Simulation summary

CuSeS [P213]
functional: r²SCAN, from the optical spectrum
Drude plasma frequency: 3.96 eV

trigonal SrY₅P₂S₄ [No. 164], wavelength: 633, thickness: 10
functional: PBEsol, from the optical spectrum
Drude plasma frequency: 4.28 eV

cubic MnPtGe [No. 216]
functional: r²SCAN, from the optical spectrum
Drude plasma frequency: 5.99 eV

tetragonal Zn₃Ga₉O₁₆ [No. 115]
functional: r²SCAN, from the optical spectrum
Drude plasma frequency: 2.50 eV

Ca2Sc4SiS5 [P2/m]
functional: r²SCAN, from the optical spectrum
Drude plasma frequency: 3.24 eV

cubic ordered Sr₀.₅Ca₀.₅NiH₃ [No. 225]
functional: r²SCAN, from the optical spectrum
Drude plasma frequency: 5.04 eV

rhombohedral Cu₁₂MgAl₃S₁₅Cl [No. 160]
functional: r²SCAN, from the optical spectrum
Drude plasma frequency: 2.34 eV

rhombohedral nickel trifluoride [No. 167]
functional: r²SCAN, from the optical spectrum
Drude plasma frequency: 2.54 eV

orthorhombic CsLaCuTe₃ [No. 63]
functional: r²SCAN, from the optical spectrum
Drude plasma frequency: 1.54 eV

tetragonal LiMgGa [No. 129]
functional: r²SCAN, from the optical spectrum
Drude plasma frequency: 6.07 eV

Ba4PbBi2SnO12 [R-3]
functional: r²SCAN, from the optical spectrum
Drude plasma frequency: 2.83 eV

tetragonal Sr₃Ca₂ZrIr [No. 129], wavelength: 633, thickness: 10
functional: PBEsol, from the optical spectrum
Drude plasma frequency: 1.85 eV

AcTiO3 [Pnma], wavelength: 633, thickness: 10
functional: r²SCAN, from the optical spectrum
Drude plasma frequency: 2.06 eV

CaNbN2 [R-3m]
functional: r²SCAN, from the optical spectrum
Drude plasma frequency: 4.93 eV

hexagonal La₇Pt₃ [No. 186]
functional: r²SCAN, from the optical spectrum
Drude plasma frequency: 1.78 eV

Cs3AgAu3 [Cmcm]
functional: r²SCAN, from the optical spectrum
Drude plasma frequency: 2.85 eV

LaCuPO [P4/nmm]
functional: r²SCAN+rVV10, from the optical spectrum
Drude plasma frequency: 3.43 eV

ZnSc8Ti9N18 [P4/mmm]
functional: r²SCAN, from the optical spectrum
Drude plasma frequency: 4.99 eV

rhombohedral Pb₅Te₂ [No. 166]
functional: r²SCAN, from the optical spectrum
Drude plasma frequency: 2.38 eV

trigonal Mg₄Ti₂O₅N [No. 164]
functional: r²SCAN, from the optical spectrum
Drude plasma frequency: 3.58 eV

Nd14Cu2P6S7 [R-3m]
functional: r²SCAN, from the optical spectrum
Drude plasma frequency: 3.41 eV

Ca3Y2Cu5O10 [P4/mmm], wavelength: 633, thickness: 10
functional: r²SCAN, from the optical spectrum
Drude plasma frequency: 3.66 eV

tetragonal ordered LiCu₂Ge₀.₅Si₀.₅ [No. 123]
functional: r²SCAN, from the optical spectrum
Drude plasma frequency: 7.49 eV

rhombohedral NaZrSe₂ [No. 166]
functional: r²SCAN, from the optical spectrum
Drude plasma frequency: 3.67 eV

orthorhombic Y₂Pt₃Al₅ [No. 36]
functional: r²SCAN, from the optical spectrum
Drude plasma frequency: 3.61 eV

Ti3O2N2 [Cmmm]
functional: r²SCAN, from the optical spectrum
Drude plasma frequency: 4.46 eV

Mg2Ga4Sn [I4/mmm]
functional: r²SCAN, from the optical spectrum
Drude plasma frequency: 4.94 eV

monoclinic Mg₃Zr₄N₇ [No. 12]
functional: r²SCAN+rVV10, from the optical spectrum
Drude plasma frequency: 3.45 eV

Pd2Cu5Be5 [P4/nmm], wavelength: 532, thickness: 10
functional: PBEsol, from the optical spectrum
Drude plasma frequency: 7.72 eV

trigonal LuMg₂S₃ [No. 164]
functional: r²SCAN+rVV10, from the optical spectrum
Drude plasma frequency: 3.65 eV

Nb4N5 [I4/m]
functional: r²SCAN, from the optical spectrum
Drude plasma frequency: 5.04 eV

K3BaSi8 [P6/mmm]
functional: r²SCAN, from the optical spectrum
Drude plasma frequency: 4.33 eV